First-principles data

CaB2C6 in Fmm2, No. 42; r2SCAN meta-GGA; splitting between the lowest and next conduction bands at the conduction band minimum: 2.71 eV; minimum VB1–VB2 splitting over states near the VBM: 2.41 eV; minimum eigenvalue of the hole effective-mass tensor: 0.17 m₀; effective hole mass mh* along the direction of largest mass: 31.96 m₀; splitting between the spin-up and spin-down valence band maxima: 0.00 eV; VB1–VB2 splitting at the VBM: 2.91 eV
Y3CoO6 in R-3, No. 148; r2SCAN+rVV10; splitting between the lowest and next conduction bands at the conduction band minimum: 0.12 eV; minimum VB1–VB2 splitting over states near the VBM: 0.00 eV; minimum eigenvalue of the hole effective-mass tensor: 12.63 m₀; effective hole mass mh* along the direction of largest mass: 15.08 m₀; splitting between the spin-up and spin-down valence band maxima: 0.00 eV; VB1–VB2 splitting at the VBM: 0.18 eV
AgZnGaTe3 in I-42d, No. 122; r2SCAN+rVV10; splitting between the lowest and next conduction bands at the conduction band minimum: 0.94 eV; minimum VB1–VB2 splitting over states near the VBM: 0.00 eV; minimum eigenvalue of the hole effective-mass tensor: 0.52 m₀; effective hole mass mh* along the direction of largest mass: 0.53 m₀; splitting between the spin-up and spin-down valence band maxima: 0.00 eV; VB1–VB2 splitting at the VBM: 0.07 eV
CuIn2AsTe2 in I-4m2, No. 119; r2SCAN+rVV10; splitting between the lowest and next conduction bands at the conduction band minimum: 1.45 eV; minimum VB1–VB2 splitting over states near the VBM: 0.00 eV; minimum eigenvalue of the hole effective-mass tensor: 0.44 m₀; effective hole mass mh* along the direction of largest mass: 0.56 m₀; splitting between the spin-up and spin-down valence band maxima: 0.00 eV; VB1–VB2 splitting at the VBM: 0.00 eV
Sr2FeTaO6 in C2/m; r2SCAN+rVV10; splitting between the lowest and next conduction bands at the conduction band minimum: 0.04 eV; minimum VB1–VB2 splitting over states near the VBM: 0.00 eV; minimum eigenvalue of the hole effective-mass tensor: 2.15 m₀; effective hole mass mh* along the direction of largest mass: 2.62 m₀; splitting between the spin-up and spin-down valence band maxima: 0.00 eV; VB1–VB2 splitting at the VBM: 0.08 eV
CuAl3P2Se2 in P-4m2, No. 115; r2SCAN+rVV10; splitting between the lowest and next conduction bands at the conduction band minimum: 0.65 eV; minimum VB1–VB2 splitting over states near the VBM: 0.00 eV; minimum eigenvalue of the hole effective-mass tensor: 0.94 m₀; effective hole mass mh* along the direction of largest mass: 3.80 m₀; splitting between the spin-up and spin-down valence band maxima: 0.00 eV; VB1–VB2 splitting at the VBM: 0.00 eV
Ca2VO3 in P-3m1, No. 164; r2SCAN+rVV10; splitting between the lowest and next conduction bands at the conduction band minimum: 0.00 eV; minimum VB1–VB2 splitting over states near the VBM: 0.00 eV; minimum eigenvalue of the hole effective-mass tensor: 8.15 m₀; splitting between the spin-up and spin-down valence band maxima: 0.00 eV; VB1–VB2 splitting at the VBM: 0.03 eV
8H-carborundum; r2SCAN+rVV10; splitting between the lowest and next conduction bands at the conduction band minimum: 0.21 eV; minimum VB1–VB2 splitting over states near the VBM: 0.00 eV; minimum eigenvalue of the hole effective-mass tensor: 1.15 m₀; effective hole mass mh* along the direction of largest mass: 1.32 m₀; splitting between the spin-up and spin-down valence band maxima: 0.00 eV; VB1–VB2 splitting at the VBM: 0.00 eV [experiment: SiC (6H, P63mc): hole mass 1 m_e (p-type, Hall measurements)]
normal spinel magnesium aluminum oxide; r2SCAN meta-GGA; splitting between the lowest and next conduction bands at the conduction band minimum: 2.89 eV; minimum VB1–VB2 splitting over states near the VBM: 0.00 eV; minimum eigenvalue of the hole effective-mass tensor: 3.73 m₀; effective hole mass mh* along the direction of largest mass: 3.73 m₀; splitting between the spin-up and spin-down valence band maxima: 0.00 eV; VB1–VB2 splitting at the VBM: 0.08 eV
AgCu2AsS4 in I-42m; r2SCAN meta-GGA; splitting between the lowest and next conduction bands at the conduction band minimum: 1.55 eV; minimum VB1–VB2 splitting over states near the VBM: 0.04 eV; minimum eigenvalue of the hole effective-mass tensor: 0.48 m₀; effective hole mass mh* along the direction of largest mass: 0.70 m₀; splitting between the spin-up and spin-down valence band maxima: 0.00 eV; VB1–VB2 splitting at the VBM: 0.12 eV
Sr2CdZnS4 in I-42m, No. 121; r2SCAN meta-GGA; splitting between the lowest and next conduction bands at the conduction band minimum: 1.24 eV; minimum VB1–VB2 splitting over states near the VBM: 0.00 eV; minimum eigenvalue of the hole effective-mass tensor: 1.82 m₀; effective hole mass mh* along the direction of largest mass: 1.89 m₀; splitting between the spin-up and spin-down valence band maxima: 0.00 eV; VB1–VB2 splitting at the VBM: 0.00 eV
calcite-type InBO3 in R-3c; r2SCAN+rVV10; splitting between the lowest and next conduction bands at the conduction band minimum: 3.54 eV; minimum VB1–VB2 splitting over states near the VBM: 0.20 eV; minimum eigenvalue of the hole effective-mass tensor: 1.36 m₀; effective hole mass mh* along the direction of largest mass: 3.93 m₀; splitting between the spin-up and spin-down valence band maxima: 0.00 eV; VB1–VB2 splitting at the VBM: 0.56 eV
ZnAl2S4 (zinc aluminum sulfide) in I-4, No. 82; r2SCAN meta-GGA; splitting between the lowest and next conduction bands at the conduction band minimum: 0.10 eV; minimum VB1–VB2 splitting over states near the VBM: 0.00 eV; minimum eigenvalue of the hole effective-mass tensor: 1.88 m₀; effective hole mass mh* along the direction of largest mass: 2.11 m₀; splitting between the spin-up and spin-down valence band maxima: 0.00 eV; VB1–VB2 splitting at the VBM: 0.31 eV
MgSnO3 (magnesium metastannate) in R3c, No. 161; r2SCAN+rVV10; splitting between the lowest and next conduction bands at the conduction band minimum: 3.91 eV; minimum VB1–VB2 splitting over states near the VBM: 0.00 eV; minimum eigenvalue of the hole effective-mass tensor: 2.84 m₀; effective hole mass mh* along the direction of largest mass: 3.03 m₀; splitting between the spin-up and spin-down valence band maxima: 0.00 eV; VB1–VB2 splitting at the VBM: 0.20 eV
Bi4As2S3 in P-3m1, No. 164; r2SCAN meta-GGA; splitting between the lowest and next conduction bands at the conduction band minimum: 0.64 eV; minimum VB1–VB2 splitting over states near the VBM: 0.06 eV; minimum eigenvalue of the hole effective-mass tensor: 0.33 m₀; effective hole mass mh* along the direction of largest mass: 0.84 m₀; splitting between the spin-up and spin-down valence band maxima: 0.00 eV; VB1–VB2 splitting at the VBM: 0.30 eV
Ba2CdO3 in Immm, No. 71; r2SCAN meta-GGA; splitting between the lowest and next conduction bands at the conduction band minimum: 3.39 eV; minimum VB1–VB2 splitting over states near the VBM: 0.90 eV; minimum eigenvalue of the hole effective-mass tensor: 0.83 m₀; effective hole mass mh* along the direction of largest mass: 11.01 m₀; splitting between the spin-up and spin-down valence band maxima: 0.00 eV; VB1–VB2 splitting at the VBM: 0.98 eV